dissociation step AlH3(N(CH3)3)(ad) → AlH3(ad) + N(CH3)3(ad) on the Ir(111) slab by harmonic transition-state theory on RPBE//rev-vdW-DF2 (remark: it probably has a faster way to split; only an estimate, as no saddle converged) => log10(kf/s⁻¹) at 200 °C -1.4, log10(kf/s⁻¹) at 300 °C 1.3, log10(kf/s⁻¹) at 400 °C 3.3, log10 of the fraction of gas-phase collisions with the surface that lead to reaction at 300 °C 0.0
isolated neutral Ar–Pb atom pair, lowest-energy state found, with respect to the isolated atoms by scalar-relativistic CCSD(T) (remark: not checked against measurements) => V(r = 0.9 Å) 277.6 eV
B-niobium pentoxide, Ti substituting for Nb (TiNb), chemical potentials referenced to the elemental phases by rev-vdW-DF2 with HSE06 band edges (remark: not checked against measurements) => defect formation energy at mid-gap 0.41 eV, defect charge state q (EF at midgap) -1 e
amorphous In-Ga-Zn oxide (In:Ga:Zn = 5:1:6), O atom (bonded to 1 In and 3 Zn; 2.91 Å from the defect) at an O vacancy holding one H (charge -1; as H on metal; the missing O was bonded to 1 In and 3 Zn; nearest metals Zn at 1.6 Å, Zn at 1.8 Å, In at 2.0 Å, Zn at 2.2 Å and Zn at 3.1 Å) by HSE06 on r2SCAN geometries (remark: such values missed their lab check; a learned potential made the glass; it may ionize in a larger cell; metals trap two of the electrons, and in HSE06 such forms are almost never as stable as charge +1) => oxygen-17 quadrupolar coupling C_Q 2.71 MHz
Cr–Br bond scission on electron attachment to gas-phase CrBr giving Cr⁻ and neutral Br by ωB97M-V//ωB97X-D3(BJ) (remark: not checked against measurements; includes a large, rough spin-orbit shift) => 0 K thermochemical threshold energy 2.71 eV
SiO2/4H-SiC (polar faces, model 2), C atom (bonded to 1 C at 1.69 Å and 4 Si at 1.78 to 1.88 Å; 1.7 Å from the defect's centre; 1.7 Å into the 4H-SiC from the interface at the Si face (0001) of 4H-SiC) at a C dangling bond (backed by three Si, a C adatom over a second-layer C) (charge +1; at the interface at the Si face (0001) of 4H-SiC) in a stack by r2SCAN ΔSCF on HSE06 geometries (remark: atoms' shifts narrowly missed their lab check; one small model of the interface) => C 1s CLS vs. the same atom with the defect absent 2.23 eV
baddeleyite-type hafnium oxide, Ir substituting for Hf (IrHf), spin-polarized, total moment 1 μB at charge state -4 and 0 μB at charge state -5, not the lowest-energy structure but a metastable one at charge state -4 by HSE06 + one-dimensional multiphonon theory (remark: it has rearranged away from the named sites; one charge is never the lowest (negative U); the repulsion is overstated; such values missed their lab check badly, and real capture can be far faster) => σn (direct multiphonon, 300 K, q = -4) 1.7e-21 cm², σn (direct multiphonon, 150 K, q = -4) 1.7e-23 cm², σn (direct multiphonon, 450 K, q = -4) 1.4e-20 cm², electron trapping coefficient at 300 K via direct multiphonon emission, trap charge state -4 prior to capture 1.6e-14 cm³/s, apparent activation energy for thermally activated electron capture, from σn(T) near 300 K, capture at charge -4 0.15 eV
amorphous InGaZnO4 (a-InGaZnO4), O atom (bonded to 1 In, 2 Ga and 1 Zn; 3.79 Å from the defect) at interstitial H (charge -1; as H on metal; nearest metals Zn at 1.7 Å, Ga at 1.7 Å, Zn at 2.7 Å, Ga at 3.2 Å and Ga at 3.2 Å) by r2SCAN meta-GGA (remark: such values missed their lab check; a learned potential made the glass; usually not the lowest form at this charge) => oxygen-17 quadrupolar coupling C_Q 2.94 MHz, electric-field-gradient (EFG) asymmetry η 0.76
amorphous In-Ga mixed oxide with a molar In-to-Ga ratio of 1:2, Ga atom (bonded to 4 O; 3.31 Å from the defect) at an O vacancy holding one H (charge -1; as H on metal; the missing O was bonded to 4 Ga; nearest metals Ga at 1.7 Å, Ga at 2.0 Å, Ga at 2.2 Å, Ga at 2.2 Å and Ga at 3.3 Å) by r2SCAN meta-GGA (remark: not checked against measurements; a learned potential made the glass; it may ionize in a larger cell; metals trap two of the electrons, and in HSE06 such forms are almost never as stable as charge +1; without the cell's charged background, about 0.2 eV higher per unit of positive charge; with the core hole its sign may differ) => initial-state contribution to the Ga 1s binding energy shift from the average over Ga atoms in the defect-free film -0.26 eV, Ga 1s binding energy shift in the initial-state approximation, relative to the same atom without the defect -0.30 eV
AlCl3···Si2H6 precursor complex on the gas-phase silylation pathway to Al(SiH3)Cl2 + SiH3Cl, S = 0 by PW6B95-D3(BJ)//ωB97X-D3(BJ) (remark: not checked against measurements) => 298 K enthalpy referenced to the isolated reactants -37.1 kJ/mol
step in which adsorbed CHCHCHCCCHO and adsorbed O react to give adsorbed CCHCHCCCHO and adsorbed OH on Rh(211) by optB88-vdW//rev-vdW-DF2 (remark: not checked against measurements) => ΔEr (each adsorbed species calculated separately) -0.46 eV
isolated neutral Sc–Pt atom pair, lowest electronic state found, head-on collision, vs. center-of-mass energy by scalar-relativistic r2SCAN (remark: not checked against measurements; lacks spin-orbit coupling, which matters here) => minimum interatomic separation R_min in a collision at 1 eV 1.624 Å, minimum interatomic separation R_min in a collision at 3 eV 1.576 Å, minimum interatomic separation R_min in a collision at 10 eV 1.464 Å, minimum interatomic separation R_min in a collision at 30 eV 1.298 Å, minimum interatomic separation R_min in a collision at 100 eV 1.069 Å
Al_Hf + V_O complex at the (100)-plane 180° domain wall in Pca2₁ orthorhombic Hf0.5Zr0.5O2, DW with tetragonal motif retained and polar layers lined up, [001] layered cation order, net defect charge +1 e, frac. coords (0, 0, 0) and (0.25, -0.25, 0.25) in the nonpolar parent, O site (CN 3), 51 Å² of DW per defect by r2SCAN+rVV10 (remark: not checked against measurements; the defect partly reverses its neighbours; the defect changes its form as the wall passes; uncorrected for its images' field, which can attract the wall) => absolute energy difference between the two domains 0.457 eV
the reaction CH3OH* → CH3* + OH* on Si-terminated IrSi(011) (axes b < a < c) by optB88-vdW//rev-vdW-DF2 (remark: not checked against measurements) => ΔEr (each adsorbed species calculated separately) -1.74 eV
the Σ17 (410)[001] symmetric tilt grain boundary in fluorite CoSi2 by DFT (PBEsol) (remark: not checked against measurements; may include another fault beside the boundary; a lower structure may exist) => grain boundary energy 1.146 J m-2
SiHCl2* → SiHCl* + Cl* on Mo(110) by RPBE//rev-vdW-DF2 (remark: the saddle is mainly another motion than the bond's breaking) => reaction barrier measured from the adsorbed reactant 0.02 eV
amorphous oxide with a metal composition of In:Ga:Zn = 10:1:1, In atom (bonded to 4 O and 1 H; to 5 O without the defect; 1.95 Å from the defect) at an O vacancy holding two H (charge 0; as two H on metals; the missing O was bonded to 3 In; nearest metals In at 1.7 Å, In at 2.3 Å, In at 2.3 Å, In at 3.1 Å and In at 3.6 Å) by r2SCAN meta-GGA (remark: such values missed their lab check, which had only other elements; a learned potential made the glass) => C_Q(¹¹⁵In) 251 MHz, electric-field-gradient (EFG) asymmetry η 0.67
amorphous oxide with a metal composition of In:Ga:Zn = 3:1:1, Ga atom (bonded to 4 O; 3.96 Å from the defect) at interstitial H (charge -1; as H on metal; nearest metals Zn at 1.7 Å, In at 1.9 Å, Zn at 2.5 Å, Ga at 3.0 Å and In at 3.1 Å) by LAK on r2SCAN geometries (remark: such values missed their lab check; a learned potential made the glass; usually not the lowest form at this charge) => ⁷¹Ga QCC (C_Q) 15.4 MHz
r-TiO2 (rutile phase), (001) epitaxial film at a biaxial misfit strain of -2%, P42/mnm phase by DD-PBE0 on r2SCAN+rVV10 geometries (remark: not checked against measurements) => calculated electronic band gap 3.02 eV
w-Al0.67Sc0.33N:(Si,C) with Si substituting 2.08% of cations and C substituting 2.08% of anions, zero pressure, one Al31Sc16SiCN47 SQS, single-domain state by r2SCAN meta-GGA (remark: not checked against measurements) => elastic stiffness coefficient c11 (Voigt notation) 313 GPa, elastic stiffness coefficient c12 (Voigt notation) 149 GPa, elastic stiffness coefficient c13 (Voigt notation) 131 GPa, elastic stiffness coefficient c33 (Voigt notation) 214 GPa, elastic stiffness coefficient c44 (Voigt notation) 104 GPa
amorphous oxide with a metal composition of In:Ga:Zn = 1:1:4, O atom (bonded to 2 Ga and 1 Zn; 2.79 Å from the defect) at an O vacancy holding one H (charge +1; as H on metal; the missing O was bonded to 1 Ga and 2 Zn; nearest metals Ga at 1.7 Å, Zn at 1.9 Å, Zn at 2.9 Å, Ga at 3.4 Å and Zn at 3.4 Å) by r2SCAN meta-GGA (remark: such values missed their lab check; a learned potential made the glass) => oxygen-17 quadrupolar coupling C_Q 4.98 MHz, electric-field-gradient (EFG) asymmetry η 0.06
polar dissociation of an isolated SnFCl3 molecule to SnCl3⁺ and F⁻ by electron impact by r2SCAN-D4//ωB97X-D3(BJ) (remark: not checked against measurements) => 0 K thermochemical threshold energy 10.02 eV
single Al impurity in hydrogenated a-SiC with 42% H, charge state +3, ground-state site in each structural model, averaged over models by r2SCAN meta-GGA (remark: this method missed its lab check; the glass is a bond-switching model) => nearest-neighbor distance of Al 1.66 Å
CH3OH on EtCp-precovered Ru(0001) (1.3 EtCp/nm²), lateral cell area: 1.59 nm² by rev-vdW-DF2 => adsorbate net charge from Bader charge analysis -0.01 e, ΔWF on adsorption -0.29 eV, top harmonic vibrational frequency of the adsorbed species 3460 cm^-1
(0001) facet of LaF3, reaction La* + 3 F* + 3 Si(CH3)3(OCH3)(g) → La vacancy + La(OCH3)3(g) + 3 SiF(CH3)3(g) at a top La atom (originally bonded to 9 F), A = 1.33 nm² per surface cell by r2SCAN+rVV10 (remark: this method missed its lab check on which materials etch) => energy of the overall reaction per atom removed 6.65 eV
near-interface oxygen vacancy in the Al2O3/As-terminated In0.5Ga0.5As(001) stack, 1.0 Å into the amorphous Al2O3 from interface 1, the upper As-terminated (001) face of In0.5Ga0.5As against Al2O3, total charge +2, reaction: among the atoms of H in the O vacancy + H on a nearby anion, a step that breaks As-In, As-H, Al-H and Al-H and forms As-As, Al-O, O-Al, Al-O and H-H by r2SCAN meta-GGA (remark: one path at one site in one model; a more direct path may be much lower; may include a change elsewhere in the stack; only H's modes are counted; not checked against measurements) => zero-point vibrational energy (ZPVE) correction to the forward barrier height, with H -0.023 eV, forward-barrier shift from zero-point motion with deuterium -0.016 eV, ΔZPE of the reverse barrier with hydrogen -0.019 eV, ΔZPE‡_rev (D) -0.013 eV, zero-point vibrational energy (ZPVE) correction to the energy of reaction, with H -0.005 eV, change in reaction energy due to zero-point energy, deuterated -0.003 eV
rearranged form of bare C54-TiSi2(001), after adsorbing 11.5 H per nm², removal of one surface atom as SiH4(g), A = 1.57 nm² per surface cell by r2SCAN+rVV10 (remark: not checked against measurements; a rebuilt layer, which a real surface needn't reach; an upper bound) => energy of removal at the most favourable site found, using surface ligands where any are needed 1.62 eV
an NbOI2-type monolayer of NbOBr2, relaxed from a polar start by DFT-LDA (remark: the same calculation in r2SCAN+rVV10 missed its lab check; it has no polar well) => polar displacement of the metals along the metal-oxygen chain axis 0.005 Å
CH2C(CH)N surface species on NiSi(010) with Ni and Si in the outermost layer (axis lengths b < a < c) by r2SCAN+rVV10//rev-vdW-DF2 (remark: the same calculation in rev-vdW-DF2 missed its lab check) => formation energy relative to CH4(g), NH3(g) and H2(g) 3.54 eV
TaSi2 (tantalum disilicide) (space group P6222), antisite mixing between the sublattices, S_LRO = 0.76, versus 1 for the ordered crystal and 0 for random site occupancy by LDA on PBEsol geometries => electronic density of states at the Fermi energy, N(EF) 0.35 states/(eV atom), total energy per atom referenced to the perfect lattice 0.240 eV/atom
a vacancy of Se in free-standing monolayer PdSe2 (pentagonal) by r2SCAN+rVV10 (remark: not checked against measurements) => energy of formation when neutral, from solid selenium 2.12 eV, zero-charge formation energy in Se-rich growth conditions 2.12 eV, zero-charge formation energy in Pd-rich growth conditions 1.87 eV
gaseous Li(allyl)⁻, doublet, anion of: (allyl)lithium by ωB97X-D3(BJ) (remark: more diffuse functions might bind the anion more) => stockholder (Hirshfeld) charge on Li -0.35 e, Hirshfeld charge of the allyl group -0.64 e, Li Hirshfeld spin population 0.91, Hirshfeld spin population on the allyl ligand 0.08